Gd$_6$TaO$_{12}$ [#148] by MACE-MPA-0 (machine-learned potential) -> shear modulus (VRH average) 60.89 GPa, E$_{Hill}$ 160.4 GPa, second-order elastic constant C$_{11}$ 229.5 GPa, second-order elastic constant C$_{12}$ 114.6 GPa, second-order elastic constant C$_{13}$ 93.85 GPa, second-order elastic constant C$_{33}$ 249.6 GPa